Simulation summary

Compound & Space group & System & Method & Remark & Result \\
\hline
hydroxylated monoclinic HfO2(-111), with 2.3 terminal OH and 2.3 bridging OH per nm² & - & surface O atom (bonded to 3 Hf, and to Hf of the adsorbate; 1.4 Å below the adsorbate-free surface's top heavy atom) beside the adsorbed product of the step O-H* + HfBr4 → O-HfBr3* + HBr, coverage 0.76 per nm² & PBEsol ΔSCF on r2SCAN+rVV10 geometries & its lab check passed, but had no case like this; the product may have lower forms & core-level O 1s binding energy (from the vacuum level of the adsorbate-free surface, calibrated to one measured line) 535.29 eV; core-level O 1s binding-energy shift (relative to the substrate's own line) -0.06 eV \\
Ir & Fm-3m & F trapped at a vacancy, F next to 9 Ir & r2SCAN+rVV10 on rescaled r2SCAN geometries & not checked against measurements & binding energy of interstitial F to the vacancy (positive if they attract, without zero-point energy) 4.13 eV; binding energy of interstitial F to the vacancy (positive if they attract, with zero-point energy from r2SCAN) 4.18 eV \\
NbCl₅ adsorbed at the bare (100) facet of TiN & - & associative (non-dissociative) adsorption at 0.86 nm⁻² & r2SCAN+rVV10 & - & deformation energy of the surface 1.17 eV; deformation energy of the adsorbate 2.17 eV; interaction energy of the deformed adsorbate and surface -8.59 eV; nonlocal dispersion term of the adsorption energy -0.75 eV; zero-point energy change on adsorption 0.03 eV; highest harmonic wavenumber of the adsorbate 358 cm-1 \\
abstraction reaction Cu(dmap)2(g) + H(g) → Cu(CH₃N(CH₃)CHCH(CH₃)O)(dmap)(g) + H₂(g) & - & dmap: 1-dimethylamino-2-propoxide & transition-state theory with Eckart tunneling on ωB97M-V//ωB97X-D3(BJ) & not checked against measurements & log10 of the rate constant in cm³ molecule⁻¹ s⁻¹ (100 °C, high-pressure limit) -14.7; log10 of the rate constant in cm³ molecule⁻¹ s⁻¹ (200 °C, high-pressure limit) -13.8; log10 of the rate constant in cm³ molecule⁻¹ s⁻¹ (300 °C, high-pressure limit) -13.2; log10 of the rate constant in cm³ molecule⁻¹ s⁻¹ (400 °C, high-pressure limit) -12.8 \\
gas-phase dissociative ionization e⁻ + Te(SiMe3)Cl → Te(SiMe3) + Cl⁺ + 2 e⁻ & - & - & B2GP-PLYP-D3(BJ)//ωB97X-D3(BJ) & not checked against measurements & thermochemical threshold energy at 0 K 15.43 eV \\
sp²-bonded a-BN with one extra Al atom & - & charge q = +3, EF − E_VBM = Eg/2, mean of the per-cell minimum-energy sites & HSE06 on r2SCAN geometries & not checked against measurements; the glass is a bond-switching model; the glass settled further in some cells & solution energy (against a free Al atom) -3.34 eV \\
the second intermediate in the aqueous cleavage of the Sn-O bond of Sn(OH)3-OZn(OH)(H2O)2 (a cluster model of an oxide of In, Ga, Zn or Sn, such as IGZO or ITO) by H2O2 (keeping its O-O bond) & - & 3 further explicit waters, etchant at 1 mol/L, a path on which the metal first binds the new group; at this point: with the bond whole and a new group other than water on the metal & B3LYP-D4/C-PCM & - & Sn-O distance (bond to the leaving group) 2.506 Å \\
SiO₂(101) (α-cristobalite, 4.9 single silanols/nm²) & - & gain peak (mostly the antisymmetric C-H stretch of CH3 bonded to N; the lower in wavenumber of 2 such) in the infrared difference spectrum (after less before, reacting groups only, field normal to the surface, 20 cm-1 line width) of the step O-H* + HfCp(NMe2)3 → O-Hf(C5H5)(NMe2)2* + HNMe2, cell area 1.6 nm² & r2SCAN+rVV10 & such values missed their lab check in r2SCAN+rVV10; the product may have lower forms & harmonic wavenumber 2992 cm-1 \\
reaction in which H₂O₂ in water oxidizes the indium–arsenic bond of the InAs model cluster In(OH)₂(H₂O)-AsH₂ & - & multistep oxidation in 1 M etchant with 3 extra explicit solvent waters & PBE0-D3(BJ)/SMD//B3LYP-D4 & this method missed its lab check; includes the metal's uptake of water; the metal may hold too few waters & Gibbs energy of the product complex relative to the separated reactants (25 °C) -266.5 kJ/mol \\
a-In–Ga–Zn–O with cation ratio In:Ga:Zn = 4:2:3 & - & 17 O atoms (those within 4 Å of the defect) at an O vacancy holding one H (charge -1; as H on metal; the missing O was bonded to 1 In, 1 Ga and 2 Zn; nearest metals Zn at 1.6 Å, In at 2.0 Å, In at 2.2 Å, Zn at 2.3 Å and Ga at 3.0 Å) & r2SCAN & not checked against measurements; a learned potential made the glass; it may ionize in a larger cell; metals trap two of the electrons, and in HSE06 such forms are almost never as stable as charge +1; without the cell's charged background, about 0.2 eV higher per unit of positive charge & mean initial-state O 1s binding-energy shift (relative to the same atoms without the defect) -0.11 eV \\
gaseous SnCl4(NHMe2) & - & name: tetrachloro(dimethylamine)tin & r2SCAN-D4//ωB97X-D3(BJ) & not checked against measurements & vertical ionization energy 9.99 eV; adiabatic ionization energy (the cation is in loosely held pieces) 8.39 eV; vertical electron affinity 0.87 eV; adiabatic electron affinity 2.22 eV; anion vertical detachment energy 3.05 eV \\
PdLi₂ & P6/mmm & - & TASK & not checked against measurements; the lattice has imaginary phonons at 295 K in one or more functionals & ballistic conductance per area (across the (0001) plane) 0.828 ×10¹⁵ S/m²; ballistic conductance per area (across the (10-10) plane) 0.402 ×10¹⁵ S/m²; ballistic conductance per area (across the (11-20) plane) 0.388 ×10¹⁵ S/m²; ballistic conductance per area (across the (10-11) plane) 0.713 ×10¹⁵ S/m²; ballistic conductance per area (mean over all planes) 0.581 ×10¹⁵ S/m² \\
gaseous SbH2Br & - & name: bromodihydridoantimony & binary-encounter-Bethe (BEB) theory on Hartree-Fock orbitals with an ωB97M-V threshold & not checked against measurements & electron-impact ionization rate coefficient (Maxwellian electrons, kT = 2 eV) 3.7e-16 m³/s; electron-impact ionization rate coefficient (Maxwellian electrons, kT = 3 eV) 2.9e-15 m³/s; electron-impact ionization rate coefficient (Maxwellian electrons, kT = 5 eV) 1.8e-14 m³/s; electron-impact ionization rate coefficient (Maxwellian electrons, kT = 10 eV) 8.1e-14 m³/s \\
cleavage of the Si–O bond in Si(CH₃)(OH)₂-OSiH₃, a molecular model of low-k organosilicate glass, by the H₂PO₄⁻ ion in water & - & explicit solvation by 3 further H2O, 1 mol dm⁻³ etchant, by an associative mechanism & LC-ωPBE-D3(BJ)/SMD//B3LYP-D4 & this method missed its lab check & Gibbs energy barrier at 25 °C (largest rise from the reactants or any minimum reached first) 68.5 kJ/mol; log10 of the Eyring rate per bond in s⁻¹ (25 °C, 1 mol/L of etchant) 0.8 \\
hydroxylated α-Al₂O₃(0001) (15.3 bridging OH/nm²) & - & ordered monolayer of the silanetriol C6H8O3Si (O-H* + R-Si(OH)3 → O-Si(OH)2R* + H2O, R = phenyl) & optB88-vdW on rev-vdW-DF2 geometries & not checked against measurements; the silanes aren't cross-linked; a small difference, which magnifies errors & reaction energy per added molecule (on going from 3.41 to 5.11 per nm², negative if favourable) 1.7 eV \\
Si0.5Ge0.5(100)-(2×1), with one H on each dimer atom & - & reaction Ge-H* + Ge2H6 → Ge-GeH2(GeH3)* + H2, 1.22 nm² cell & r2SCAN+rVV10 & one random arrangement of the alloy & H-H distance at the transition state (a bond that the reaction forms) 0.82 Å; Ge-Ge distance at the transition state (a bond that the reaction forms) 3.76 Å; Ge-H distance at the transition state (a bond that the reaction breaks, shorter of two) 2.10 Å; Ge-H distance at the transition state (a bond that the reaction breaks, longer of two) 2.26 Å; lower bound on the transition state's imaginary frequency 360 cm-1; zero-point correction to the transition-state energy (relative to the separated reactants) -0.02 eV \\
gaseous CoMe2 & - & name: dimethylcobalt & binary-encounter-Bethe (BEB) theory on Hartree-Fock orbitals with an ωB97M-V threshold & not checked against measurements; its ionization threshold is unsure; Hartree-Fock's electronic state may differ from DFT's & peak total electron-impact ionization cross section 9.42 Å²; electron energy at the peak of the ionization cross section 75 eV \\
the aqueous equilibrium [WO3(OH)]⁻ + C6H6O2 ⇌ [WO2(C6H4O2)(OH)(H2O)]⁻ & - & ligand, in any protonation state: catecholate & PBE0-D3(BJ)/SMD//B3LYP-D4 with 12 explicit outer waters & not checked against measurements, and ωB97M-V/SMD's mean absolute error on binding constants is 1.8 log units & log10 of the equilibrium constant at 25 °C 4.9 \\
rock-salt magnesium oxide & - & Nb_Mg, 1×10^20 uncharged defects per cm³, each with 3 unpaired electrons & HSE06 (partly with r2SCAN force constants) + T-matrix and Boltzmann transport & the same calculation in r2SCAN missed its lab check; leaves out scattering by the defect's spin or reorientation & lattice thermal conductivity at 300 K (with only the defect's mass change) 45.3 W/(m K); lattice thermal conductivity at 300 K (with only the defect's force-constant change) 48.1 W/(m K) \\
bixbyite In2O3 & Ia-3 & Fe on In's site, charge 0, spin 5/2, on the In site with 6 O at a mean 2.19 Å, about C2 symmetry, nucleus: In with 6 O at 2.13 to 2.24 Å, 3.83 Å from the atom with the most spin, mean of 2 alike & r2SCAN on HSE06 geometries & the sign means little, as η is near 1 & quadrupole coupling eQVzz/h of ¹¹⁵In -98.5 MHz \\
Al–H bond cleavage AlH* → Al* + H* on the Al/Rh-terminated (110) face of RhAl & - & - & r2SCAN+rVV10//rev-vdW-DF2 & the same calculation in rev-vdW-DF2 missed its lab check & activation barrier from the adsorbed reactant 0.37 eV \\
the gas-phase dissociation TaO(NH2)⁺ → TaO⁺ + NH2 & - & - & ωB97M-V//ωB97X-D3(BJ) & not checked against measurements & dissociation energy at 0 K 4.83 eV \\
gallium zinc oxide (amorphous, 1 Ga per 2 Zn) & - & O atom (bonded to 2 Ga and 2 Zn; to 2 Ga and 1 Zn without the defect; 2.70 Å from the defect) at interstitial H (charge -1; as H on metal; nearest metals Zn at 1.6 Å, Zn at 1.8 Å, Ga at 2.8 Å, Ga at 2.9 Å and Ga at 3.1 Å) & HSE06 on r2SCAN geometries & such values missed their lab check; a learned potential made the glass; usually not the lowest form at this charge & quadrupole coupling C_Q of ¹⁷O 4.25 MHz \\
anatase cell of 8 TiO₂ units with 1 Pb and 2 Ta occupying Ti positions & - & minimum-energy configuration among those examined, symmetry P2, at zero applied stress, ideal anatase axes ordered a ≤ b & PBEsol on r2SCAN+rVV10 geometries & not checked against measurements & mean Born effective charge of Pb along a 3.09 e; mean Born effective charge of Pb along b 3.09 e; mean Born effective charge of Pb along c 3.80 e; mean Born effective charge of O along a -3.03 e; mean Born effective charge of O along b -3.03 e; mean Born effective charge of O along c -2.72 e \\
gas-phase dissociative ionization e⁻ + AlMe3(CO) → AlMe3 + CO⁺ + 2 e⁻ & - & - & CCSD(T)//ωB97X-D3(BJ) & not checked against measurements & thermochemical threshold energy at 0 K 14.28 eV \\
HexSH adsorbed on bare β-Mo2N(001) & - & associative (non-dissociative) adsorption at 0.69 nm⁻² & vdW-DF2 & the surface is metastable, as it has a lower form; at best metastable, as a reacted form is lower in r2SCAN+rVV10 & shortest bond from adsorbate S to surface Mo 2.67 Å \\
(001)-oriented polar orthorhombic Hf₀.₅Zr₀.₅O₂ (space group Pca2_1) between short-circuited (110)-oriented tungsten electrodes & - & 8 cation planes thick, ordered alloy, bcc W strained to fit the film, abrupt single-domain model, polarization counted from cubic fluorite, with 1 O added for each outermost cation at its top interface, polarized toward the top interface, planes counted from the interface that the polarization points away from & r2SCAN+rVV10 & not checked against measurements & mean cation Bader charge in cation plane 7 2.67 e; mean cation Bader charge in cation plane 8 2.58 e \\
P-3m1 Pt2Al3(01-12) with one adsorbed F atom per cell & - & 151 Å² surface cell & r2SCAN & not checked against measurements & fraction of reflected electrons that keep their in-plane wavevector 0.96; fraction of electrons reflected into another band 0.44 \\
gaseous (tert-butylimido)tris(ethylmethylamido)tantalum (Ta(NtBu)(NEtMe)3) & - & Ta atom (bonded to 4 N), free gas-phase molecule & r2SCAN on r2SCAN+rVV10 geometries & - & Bader charge of Ta (ground state) 2.41 e; Bader charge of Ta (with the core hole, counting its charge) 2.17 e \\
SiCl₂I₂_ad → SiClI₂_ad + Cl_ad on PtSi (011) (Si-terminated, axes b < a < c) & - & - & harmonic transition-state theory on optB88-vdW//rev-vdW-DF2 & the same calculation in rev-vdW-DF2 missed its lab check on barriers; a pose with a barely broken bond is lower; further bonds break past the saddle & log10 of the forward rate constant in s⁻¹ (200 °C) 9.6; log10 of the forward rate constant in s⁻¹ (300 °C) 10.2; log10 of the forward rate constant in s⁻¹ (400 °C) 10.7 \\
cubic BAs & F-43m & Ni on B's site & r2SCAN with HSE06 band edges & a charge may not be stable; this method missed its lab check & lowest stable charge -2 e \\
amorphous Si₃N₄ with surface densities of 4.3 NH₂ and 4.3 NH per nm² & - & reaction NH2* + MeSH → SMe* + NH3 (MeSH = methanethiol), 1.16 nm² supercell & r2SCAN+rVV10 & this method missed its lab check on barriers; its edge-sharing tetrahedra may be unusually reactive; one patch of a glass that a learned potential made; the slab has a lower form & activation barrier (from the adsorbed state) 1.12 eV; transition-state energy (relative to the separated reactants) 0.50 eV \\